Formula	System	Method	Remark	Result
alpha-quartz silica	substitutional F on the O site adjacent to substitutional Ge on the Si site (F_{O}–Ge_{Si}), charge -1, atom: F with 1 Si at 1.69 Å, part of the defect	DFT-r2SCAN	-	QTAIM atomic charge of F in the ground state -0.89 e
amorphous Al2O3 with 7.2 OH groups/nm²	F atom (bonded to Hf, and to Al of the surface) of intact adsorbed HfF4, areal coverage of 0.90 per square nanometer	r²SCAN on r²SCAN+rVV10 geometries	one small patch, and a learned potential made the glass; the surface is metastable, as it has a lower form; a bond of the surface opens	Q_Bader of F (ground state) -0.83 e; Q_Bader of F (final state, incl. core-hole charge) -0.02 e; change in adsorbate Bader electron population from the ground state to the core-hole state (overestimates electron transfer) 0.15
H/Si(111) (1 ML, one H on each top Si)	F atom (bonded to Si of the surface; one of 2 alike) of reacted F2 (split into 2 × F (on Si)), areal coverage of 0.87 per square nanometer	r²SCAN on r²SCAN+rVV10 geometries	other products may be lower	Q_Bader of F (ground state) -0.85 e; Q_Bader of F (final state, incl. core-hole charge) -0.05 e; change in adsorbate Bader electron population from the ground state to the core-hole state (overestimates electron transfer) 0.18; full span of initial-state F 1s XPS shifts within the set of like atoms (highest − lowest) 0.21 eV
monoclinic HfO2(-111) fluorinated to 18.3 F atoms/nm²	surface F atom (bonded to 3 Hf; 1.4 Å below the surface's top heavy atom; one of 3 alike)	r²SCAN on r²SCAN+rVV10 geometries	the surface is metastable, as it has a lower form	Q_Bader of F (ground state) -0.74 e; Q_Bader of F (final state, incl. core-hole charge) -0.02 e
adsorbate-free Mo (110) facet	F atom (bonded to 3 Mo of the surface) of reacted CF2 (split into CF (on Mo) and F (on Mo)), areal coverage of 0.89 per square nanometer	r²SCAN on r²SCAN+rVV10 geometries	other products may be lower	Q_Bader of F (ground state) -0.75 e; Q_Bader of F (final state, incl. core-hole charge) -0.09 e; change in adsorbate Bader electron population from the ground state to the core-hole state (overestimates electron transfer) 0.34
clean β-Si3N4(0001) surface	F atom (bonded to Si of the surface; one of 2 alike) of reacted WF6 (split into F4W (on N and Si) and 2 × F (on Si)), areal coverage of 0.67 per square nanometer	r²SCAN on r²SCAN+rVV10 geometries	the surface is metastable, as it has a lower form; other products may be lower	Q_Bader of F (ground state) -0.85 e; Q_Bader of F (final state, incl. core-hole charge) -0.03 e; change in adsorbate Bader electron population from the ground state to the core-hole state (overestimates electron transfer) 0.15; full span of initial-state F 1s XPS shifts within the set of like atoms (highest − lowest) 0.15 eV
bare NiSi(010), in the setting Pnma, whose b is the shortest axis	F atom (bonded to Mo, and to Ni of the surface) of intact adsorbed MoF6, coverage 0.89 per nm²	r²SCAN on r²SCAN+rVV10 geometries	the thin slab distorts; the surface is metastable, as it has a lower form; partly dissociated, with a bond stretched by over 18%; at best metastable, as a reacted form is lower	Q_Bader of F (ground state) -0.70 e; Q_Bader of F (final state, incl. core-hole charge) -0.03 e; change in adsorbate Bader electron population from the ground state to the core-hole state (overestimates electron transfer) 0.60